Simulation summary

| Formula | Symmetry | Functional | Remark | Result |
|---|---|---|---|---|
| AlTaO4 | No. 13 | G0W0@r²SCAN | - | lowest direct QP gap from one-shot GW starting from r2SCAN 6.24 eV; energy difference between the lowest direct and fundamental quasiparticle gaps (G₀W₀, r²SCAN starting point) 0.27 eV |
| Y2CI2 | No. 164 | r²SCAN+rVV10, averaged at 300 K | - | direction-averaged hole mass 0.82 m_e |
| KNa2B3O6 | No. 9 | r²SCAN | without LO-TO splitting | top zone-centre optical mode 1566 cm-1 |
| Ca3MgGe5O14 | No. 150 | r²SCAN | - | atomic volume 12.2 A^3/atom |